We ran PET-OMat-S (machine-learned potential) on RhCo [Pm-3m] and found that its E − E(CuPt-type) is 96.17 meV per atom. We ran r2SCAN meta-GGA on AuAg [Pm-3m] (remark: doubtful: it includes the strain energy of another functional's geometry) and found that its E − E(CuPt-type) is 29.01 meV per atom. When PtAu [Pm-3m] is calculated with PET-OMAD-S (machine-learned potential), the E − E(CuPt-type) is 107.1 meV per atom. We ran MACE-MPA-0 (machine-learned potential) on NiCu [Pm-3m] and found that its E − E(CuPt-type) is 75.82 meV per atom. When FeNi [Pm-3m] is calculated with r2SCAN meta-GGA (remark: doubtful: it includes the strain energy of another functional's geometry), the E − E(CuPt-type) is 31.71 meV per atom. We ran EAM (force field) on B2 TiCu (starting from the P4/mmm structure) and found that its E − E(CuPt-type) is -74.54 meV per atom. When TiIn [P-6m2] is calculated with r2SCAN meta-GGA (remark: doubtful), the E − E(CuPt-type) is -50.98 meV per atom. We ran PET-OMat-S (machine-learned potential) on CoFe [Cmmm] and found that its E − E(CuPt-type) is -73.19 meV per atom. When TiMg [P4/mmm] is calculated with PET-OMat-S (machine-learned potential), the E − E(CuPt-type) is -6.38 meV per atom. We ran MS2 on TaCu [Pm-3m] (CsCl-type starting geometry) (remark: doubtful: it includes the strain energy of another functional's geometry) and found that its E − E(CuPt-type) is -113.2 meV per atom. When B2 TiAl [Pm-3m] is calculated with EAM (force field), the E − E(CuPt-type) is 18.40 meV per atom. When CuZn [P4/mmm] is calculated with PET-OMAD-S (machine-learned potential), the E − E(CuPt-type) is -26.71 meV per atom. When ordered Hf0.5Zr0.5 [P-6m2] is calculated with WC (remark: doubtful: it includes the strain energy of another functional's geometry), the E − E(CuPt-type) is -56.55 meV per atom. When B2 MgSc [Pm-3m] (CsCl-type starting geometry) is calculated with r2SCAN meta-GGA (remark: doubtful: it includes the strain energy of another functional's geometry), the E − E(CuPt-type) is -74.02 meV per atom.